Computed values

| Crystal | Space group | Case | Functional | Remark | Defect formation enthalpy ΔH_f [eV] |
|---|---|---|---|---|---|
| Al4N3P | P3m1 | neutral P-on-Al antisite (site 4 of 4), 32-atom cell, from the pure elements | PET-OMat-S (machine-learned potential) | - | 0.70 |
| BaRh2B2 | I4/mmm | H_i⁰, 25-atom cell, from the pure elements | r²SCAN+SOC | doubtful: it includes the strain energy of another functional's geometry | -0.54 |
| ordered In0.5Ga0.5Sb | Pm | V_In⁰ (site 3 of 3), 24-atom cell, from the pure elements | DFT-HSE06 | doubtful | 2.78 |
| ZrCoZn4 | Pmma | neutral Zn vacancy (next to 2 Co), 24-atom cell, from the pure elements | MS-PBEl | doubtful: it includes the strain energy of another functional's geometry | 1.26 |
| Pd9CuBi2 | P4/mmm | Cu_Bi⁰, 24-atom cell, from the pure elements | DFT-PBEsol | - | 1.39 |
| Mg2In3MnS8 | R-3m | neutral Mg vacancy, 28-atom cell, from the pure elements | PET-OMat-S (machine-learned potential) | - | 3.20 |
| Li2MgIrO4 | P2/m | V_Li⁰ (site 2 of 2), 32-atom cell, from the pure elements | DFT-r2SCAN | - | 3.65 |
| AuAsS4 | P-1 | V_Au⁰ (site 1 of 2), 36-atom cell, from the pure elements | DFT (LDA) | doubtful: it includes the strain energy of another functional's geometry | 1.20 |
| Ti4SnN2O | P-6m2 | V_Ti⁰ (6-fold site), 32-atom cell, from the pure elements | DFT-PBEsol | - | 1.83 |
| CaW2B6 | Immm | Ca_W⁰, 27-atom cell, from the pure elements | DFT-PBEsol | - | 3.63 |
| Cu2SnCl6 | - | V_Cu⁰ in a sheet, 36-atom cell, from the pure elements | r²SCAN+D3(BJ)-ATM | doubtful: it includes the strain energy of another functional's geometry | 0.00 |
| Cd5Zn2Se3Te4 | P1 | Zn_Te⁰ (site 3 of 4), 28-atom cell, from the pure elements | DFT-r2SCAN | - | 3.41 |